Task: estimate the r²SCAN+rVV10 result for the etch step (*Si)2(*SiF)GeF + F(g) → (*Si)2GeF2 + *SiF• (F• breaking the Ge-Si dimer bond, from the Ge side) on Si₀.₅Ge₀.₅(100) 2×1 with a single F bonded to each dimer atom (at a site where one Ge atom starts bonded to F at 1.74, Si at 2.40, Si at 2.41, Si at 2.46 Å, 1.22 nm² cell) (remark: its electronic state is in doubt; one random arrangement of the alloy).
Answer: Ge-F separation at the saddle point (bond formed in the reaction) 1.76 Å, r(Ge-Si) at the TS, bond broken 2.65 Å and lower bound on the barrier's imaginary frequency along the reaction coordinate at the transition state 70 1/cm

Task: estimate the r²SCAN+rVV10 result for the etch step (*N)2(*NH)GeF + HF(g) + H2O(g) → (*N)2GeF2···*NH2 + H2O(g) (HF adding across the Ge-N back bond (to *NH), with H2O as the proton's relay; Ge in place of the reacting Si atom) on (0001) surface of β-Si₃N₄ terminated by NH₂ (6.0 nm⁻²) and NH (6.0 nm⁻²) (1.50 nm² cell).
Answer: Ge-F distance at the transition state (a bond that the reaction forms) 3.21 Å, O-H distance at the transition state (a bond that the reaction forms) 1.25 Å, N-H distance at the transition state (a bond that the reaction forms) 1.16 Å, scissile F–H bond length in the transition structure 1.11 Å, scissile O–H bond length in the transition structure 1.45 Å and lower limit for the imaginary reaction-coordinate frequency of the activated complex 486 1/cm

Task: estimate the r²SCAN+rVV10 result for the etch step (*Ge)3GeH + HF(g) + H2O(g) → (*Ge)3GeF + H2(g) + H2O(g) (HF replacing H, with H2O as the proton's relay) on Ge(111) surface with each topmost Ge atom bonded to one H atom (1.25 nm² cell).
Answer: Ge-F distance at the transition state (a bond that the reaction forms) 2.04 Å, O-H distance at the transition state (a bond that the reaction forms) 1.03 Å, H-H distance at the transition state (a bond that the reaction forms) 0.98 Å, scissile F–H bond length in the transition structure 1.45 Å, scissile O–H bond length in the transition structure 1.26 Å and scissile Ge–H bond length in the transition structure 1.78 Å

Q: What does r²SCAN+rVV10 give for the etch step (*Si)GeF3 + HF(g) + H2O(g) → *SiH + GeF4(g) + H2O(g) (HF breaking the last Ge-Si back bond, with H2O as the proton's relay) on H-terminated Si(111) with one H per top-layer Si atom (1.15 nm² cell)?
A: The Ge-F separation at the saddle point (bond formed in the reaction) is 1.78 Å, the O-H separation at the saddle point (bond formed in the reaction) is 0.98 Å, the Si-H separation at the saddle point (bond formed in the reaction) is 1.82 Å, the r(F-H) at the TS, bond broken is 3.45 Å, the r(O-H) at the TS, bond broken is 1.34 Å and the r(Ge-Si) at the TS, bond broken is 2.59 Å.